DFT results

When VGa3 in Pm-3n (at 10 GPa) is calculated with GGA-PBEsol (remark: not the ground state; doubtful), the a is 4.840 Å, the calculated density is 7.621 g/cm³, the avg. NN distance r$_{NN}$ is 2.491 Å, the minimum first-shell distance around Ga is 2.420 Å, the longest Ga–neighbour distance in the first coordination sphere is 2.964 Å and the dilatation ΔV/V is -9.554 %.
When AlFe$_{2}$Mn in I4/mmm is calculated with HSE, the highest spin moment of any atom is 3.198 μB.
We ran HSE06@PBE on Mo$_{2}$SSe$_{2}$Te in P3m1 (+0.5% equibiaxial strain in (0001)) and found that its calculated energy gap is 0.8 eV.
We ran r²SCAN on MgCdSSe in P3m1 (remark: without LO-TO splitting) and found that its highest Γ-point phonon frequency is 307 cm⁻¹.